We ran DFT-r2SCAN on the (110) surface of ScB2 (space group I41/amd) and found that its work function is 3.6 eV. Experiment gives ScB2 (P6/mmm) a work function of 2.9 eV (298 K).
When Ru1 Se1 Te1 (space group R-3) (no spin) is calculated with r²SCAN+rVV10, the mean atomic volume is 20 Å³/atom.
When the (010) surface of MgTiN2 (space group Pnma) is calculated with DFT-r2SCAN (remark: on (010), C next to Ti, H to N and Ti), the r2SCAN E_act for surface dissociation of CH₄ (gas-phase initial state) is 1.27 eV, the r2SCAN E_act for CH₄_ads dissociation is 1.37 eV and the ETS for CH₄ dissociation in r2SCAN is 1.27 eV.
When the Ag3 Ga2 Te5 (20-1) surface (space group C2) (slab: large) is calculated with DFT-r2SCAN, the adsorption energy of COOH calculated with the r²SCAN functional is -0.80 eV, the adsorption energy of HCOO calculated with the r²SCAN functional is -0.66 eV and the ΔEad(COOH) − ΔEad(HCOO) from DFT with r²SCAN is -0.14 eV.